crystal  space group  system  functional  mean outward relaxation of the nearest neighbours around the defect [Å]  largest displacement of a host atom [Å]
Sc₆NbO₁₂  R-3  neutral V_{O} center (3-fold site), 38-atom cell  r²SCAN  0.211  0.525
RbYTl₂Cl₆  R3  neutral V_{Tl} center (site 2 of 2), 30-atom cell  PBEsol  0.198  0.414
LaSc₂Zn  P4/mmm  neutral V_{La} center, 32-atom cell  r²SCAN  -0.062  0.331
Zr₃PdNiCuAl₃  P-6  neutral V_{Zr} center, 27-atom cell  r²SCAN  -0.029  0.113